Q: What does r2SCAN+SOC give for the (110) surface of Ca2Ag (Pnma) (5.3 Å film) (remark: doubtful)?
A: The electronic DOS in a window of about ±0.2 eV centered on the Fermi energy is 0.707 states/eV per atom.

Q: What does LDA give for Hf2TiN2 (C2/m) (remark: doubtful: it includes the strain energy of another functional's geometry)?
A: The ΔEf is -1.79 eV atom⁻¹.